Crystal  Symmetry  System  Method  Result
(110) Al2CuIr surface  Cmme  film 6.5 angstroms in thickness  PBE+rVV10L  electronic density of states near the Fermi level (within about 0.2 eV) 0.500 states/eV per atom
TeSe  P4/mmm  -  MS2  electronic density of states near the Fermi level (within about 0.2 eV) 0.522 states/eV per atom; ⟨vF⟩ 14.77 10⁵ m/s
(001) rock-salt hafnium monocarbide surface  -  film 11.5 angstroms in thickness  DFT (PBEsol)  electronic density of states near the Fermi level (within about 0.2 eV) 0.148 states/eV per atom
PtBi2 (platinum dibismuthide)  I4/mmm  (100) slab, film 6.8 angstroms in thickness  DFT (PBE)  electronic density of states near the Fermi level (within about 0.2 eV) 0.632 states/eV per atom
WSi2 (tungsten disilicide)  -  (110) film, approx. thickness 11 Å, Ta instead of the outermost W  DFT (PBE)  electronic density of states near the Fermi level (within about 0.2 eV) 0.534 states/eV per atom
(10-10) NiAs-type chromium antimonide surface  -  film 10.3 angstroms in thickness  r2SCAN+rVV10  electronic density of states near the Fermi level (within about 0.2 eV) 0.313 states/eV per atom; spin polarisation of the electronic states near the Fermi level 69.76 %; largest local magnetic moment (spin contribution) 3.421 μ_B
TiNbSi4  F222  -  r2SCAN+SOC  electronic density of states near the Fermi level (within about 0.2 eV) 0.240 states/eV per atom
(100) SnPbTl2Te4 surface  C2/m  film 7.4 angstroms in thickness  DFT (PBEsol)  electronic density of states near the Fermi level (within about 0.2 eV) 0.722 states/eV per atom
(100) AlCuNi surface  Imm2  film 6.8 angstroms in thickness  DFT (LDA)  electronic density of states near the Fermi level (within about 0.2 eV) 0.576 states/eV per atom
fluorite-type CoSi2  Fm-3m  (111) surface, 15.3 Å film  revPBE  electronic density of states near the Fermi level (within about 0.2 eV) 0.463 states/eV per atom
(110) Pd2CoMn surface  Pmmm  film 4.4 angstroms in thickness  DFT (PBE)  electronic density of states near the Fermi level (within about 0.2 eV) 1.078 states/eV per atom; spin polarisation of the electronic states near the Fermi level -63.36 %; largest local magnetic moment (spin contribution) 3.975 μ_B
Al4Ba  I4/mmm  -  DFT (PBE)  electronic density of states near the Fermi level (within about 0.2 eV) 0.265 states/eV per atom
SrAg2  Imma  (110) surface, 10.3 Å film  DFT (PBE)  electronic density of states near the Fermi level (within about 0.2 eV) 0.463 states/eV per atom
(111) Ru3Ta surface  Pm-3m  film 8.9 angstroms in thickness  DFT (PBE)  electronic density of states near the Fermi level (within about 0.2 eV) 1.032 states/eV per atom
(11-20) VScC2 surface  R-3m  film 9.2 angstroms in thickness  RPBE  electronic density of states near the Fermi level (within about 0.2 eV) 0.273 states/eV per atom
CoSn2  -  (101) film, about 8 Å thick, with Si for the outermost Sn  DFT (r2SCAN)  electronic density of states near the Fermi level (within about 0.2 eV) 0.656 states/eV per atom
(100) ordered TiGe0.5Si1.5 surface  C2  film 6.4 angstroms in thickness  DFT (PBE)  electronic density of states near the Fermi level (within about 0.2 eV) 0.659 states/eV per atom
(10-11) hcp yttrium surface  -  film 13.6 angstroms in thickness  DFT (r2SCAN)  electronic density of states near the Fermi level (within about 0.2 eV) 1.994 states/eV per atom
(110) rock-salt scandium mononitride surface  Fm-3m  film 8.0 angstroms in thickness  RPBE  electronic density of states near the Fermi level (within about 0.2 eV) 0.103 states/eV per atom
Cu2Sb  P4/nmm  (100) surface, 5.9 Å film  vdW-DF2  electronic density of states near the Fermi level (within about 0.2 eV) 0.576 states/eV per atom
NiCo2Ir  -  (100) film, thickness ≈ 10 Å, indexed as {100} in the underlying tetragonal cell  RPBE  electronic density of states near the Fermi level (within about 0.2 eV) 1.246 states/eV per atom; spin polarisation of the electronic states near the Fermi level -39.97 %; largest local magnetic moment (spin contribution) 1.990 μ_B
(001) rock-salt zirconium mononitride surface  Fm-3m  film 9.2 angstroms in thickness  DFT (PBEsol)  electronic density of states near the Fermi level (within about 0.2 eV) 0.435 states/eV per atom
RhAsI  P3m1  sheet, 2-layer slab  DFT (PBE)  electronic density of states near the Fermi level (within about 0.2 eV) 0.583 states/eV per atom
(001) β-iron monoboride surface  -  film 6.0 angstroms in thickness  DFT (PBE)  electronic density of states near the Fermi level (within about 0.2 eV) 0.626 states/eV per atom; spin polarisation of the electronic states near the Fermi level -43.26 %; largest local magnetic moment (spin contribution) 2.006 μ_B